First-principles data

Formula  Symmetry  Case  Functional  Remark  Result  measured
TaNb2Mo3 intermetallic  P4/mmm, #123  vanadium on the Nb site, site fraction 1/8  DFT-r2SCAN  -  cell length a 3.207 Å; length of lattice vector c 9.616 Å; doped-site bond distance d_avg, averaged over the 8 nearest neighbours 2.748 Å; relative change in mean atomic volume -1.113 %  -
beta-NbPt3  -  Sn_Pt center (site 3 of 4), site fraction 1/24  DFT-PBEsol  -  cell length a 4.896 Å; unit cell dimension b 5.528 Å; length of lattice vector c 9.369 Å; doped-site bond distance d_avg, averaged over the 12 nearest neighbours 2.845 Å; relative change in mean atomic volume 1.182 %  -
CsNiCl3-type caesium cadmium bromide  -  -  DFT-HSE06  -  cell length a 7.843 Å; length of lattice vector c 6.853 Å  a = 7.681, c = 6.726 Å (hexagonal)
K2Sn2S5 (potassium tin sulfide)  C2/c, #15  -  DFT-HSE06  -  cell length a 11.18 Å; unit cell dimension b 7.936 Å; length of lattice vector c 11.61 Å  -
Ca2ScPd4Ge3 (calcium scandium palladium germanide)  P-4m2, #115  Sb_Ge center (8-fold site), with 6.67% antimony  DFT-r2SCAN  doubtful: the k-mesh, or the interpolation on it, may be too coarse  cell length a 4.220 Å; length of lattice vector c 10.93 Å  -
PdAu4In2 intermetallic  Cmmm, #65  Cd_In center, site fraction 1/8  DFT-r2SCAN  -  cell length a 7.757 Å; unit cell dimension b 8.664 Å; length of lattice vector c 4.015 Å; doped-site bond distance d_avg, averaged over the 10 nearest neighbours 2.922 Å; relative change in mean atomic volume -0.240 %  -
CaYS2  C2/m  -  DFT-r2SCAN  -  cell length a 6.811 Å; unit cell dimension b 3.934 Å; length of lattice vector c 6.914 Å; mass density 3.666 g cm⁻³; mean distance to the closest neighbouring atom 2.788 Å; average bond length from Ca to its 6 closest atoms 2.814 Å  -
Y2PtAl6Ge4 (yttrium platinum aluminum germanide)  R-3m, #166  Zn_Ge center (7-fold site), site fraction 1/16  DFT-r2SCAN  -  cell length a 4.179 Å; length of lattice vector c 51.33 Å; doped-site bond distance d_avg, averaged over the 7 nearest neighbours 2.685 Å; relative change in mean atomic volume -0.102 %  -
beta-molybdenum disilicide  P6_222, #180  Au_Si center, site fraction 1/18  DFT-r2SCAN  -  cell length a 4.651 Å; length of lattice vector c 6.534 Å; doped-site bond distance d_avg, averaged over the 10 nearest neighbours 2.669 Å; relative change in mean atomic volume 2.212 %  -
RuSi4P4  P1, #1  Te_P center (site 4 of 4), site fraction 1/24  DFT-r2SCAN  -  cell length a 4.968 Å; unit cell dimension b 5.674 Å; length of lattice vector c 6.208 Å; doped-site bond distance d_avg, averaged over the 4 nearest neighbours 2.585 Å; relative change in mean atomic volume 1.183 %  -
C15 RbBi2  -  -  DFT-r2SCAN  -  cell length a 9.604 Å  a = 9.601 Å (C15 Cu2Mg type)
Y2Pd6B (yttrium palladium boride)  R-3m, #166  -  DFT-r2SCAN  -  cell length a 6.008 Å; length of lattice vector c 13.98 Å; mass density 9.431 g cm⁻³; mean distance to the closest neighbouring atom 2.312 Å; minimum distance between any two atoms 2.143 Å  -